## Mn$_2$FeRh (F-43m), double counting: fixed, kelvin: 600
r2SCAN+DMFT at 600 K with a fixed double counting results
magnetic ions' share of the states at the poorer edge of the gap by DMFT, taken as 0 if there is no gap or a wide band sets it: 0.00 %

## Co (Fm-3m), double counting: fixed, kelvin: 600
r2SCAN+DMFT at 600 K with a fixed double counting results
magnetic ions' share of the states at the poorer edge of the gap by DMFT, taken as 0 if there is no gap or a wide band sets it: 0.00 %

## MnFeGa2 (P4/mmm), double counting: fixed, kelvin: 600
r2SCAN+DMFT at 600 K with a fixed double counting results
magnetic ions' share of the states at the poorer edge of the gap by DMFT, taken as 0 if there is no gap or a wide band sets it: 0.00 %

## D03 Fe$_3$Co (Fm-3m), double counting: fixed, kelvin: 600
r2SCAN+DMFT at 600 K with a fixed double counting results
magnetic ions' share of the states at the poorer edge of the gap by DMFT, taken as 0 if there is no gap or a wide band sets it: 0.00 %

## Fe$_4$Co (I4/mmm), double counting: fixed, kelvin: 600
r2SCAN+DMFT at 600 K with a fixed double counting results
magnetic ions' share of the states at the poorer edge of the gap by DMFT, taken as 0 if there is no gap or a wide band sets it: 0.00 %

## monoclinic Cr$_3$S$_4$, double counting: fixed, kelvin: 600
r2SCAN+DMFT at 600 K with a fixed double counting results
magnetic ions' share of the states at the poorer edge of the gap by DMFT, taken as 0 if there is no gap or a wide band sets it: 0.00 %

## Nb$_2$Co$_{12}$P$_7$ (P-6), double counting: fixed, kelvin: 600
r2SCAN+DMFT at 600 K with a fixed double counting results
magnetic ions' share of the states at the poorer edge of the gap by DMFT, taken as 0 if there is no gap or a wide band sets it: 0.00 %

## TaFeB (P-62m), double counting: fixed, kelvin: 600
r2SCAN+DMFT at 600 K with a fixed double counting results
magnetic ions' share of the states at the poorer edge of the gap by DMFT, taken as 0 if there is no gap or a wide band sets it: 0.00 %

## Zr$_2$FeGa$_8$ (P4/mmm), double counting: fixed, kelvin: 600
r2SCAN+DMFT at 600 K with a fixed double counting results
magnetic ions' share of the states at the poorer edge of the gap by DMFT, taken as 0 if there is no gap or a wide band sets it: 0.00 %

## cubic SrVO$_3$ (Pm-3m), double counting: following, kelvin: 600
r2SCAN+DMFT at 600 K results
magnetic ions' share of the states at the poorer edge of the gap by DMFT, taken as 0 if there is no gap or a wide band sets it: 0.00 %

## Sr2FeIrO6 (P-1), double counting: following, kelvin: 600
PBEsol+DMFT at 600 K results
magnetic ions' share of the states at the poorer edge of the gap by DMFT, taken as 0 if there is no gap or a wide band sets it: 0.00 %

## Lu$_2$Ru$_2$O$_7$ (Fd-3m), double counting: following, kelvin: 600
r2SCAN+DMFT at 600 K results
magnetic ions' share of the states at the poorer edge of the gap by DMFT, taken as 0 if there is no gap or a wide band sets it: 0.00 %